Simulation summary

Task: estimate the LAK on r2SCAN geometries result for an In atom (bonded to 5 O at 2.08 to 2.26 Å) in low-density non-crystalline InGaZnO4 (mass density 4.75 g/cm³) (sample 7, generated by quenching, no defect introduced) (remark: such values missed their lab check, which had only other elements; a learned potential made the glass).
Answer: indium-115 quadrupolar coupling C_Q 212 MHz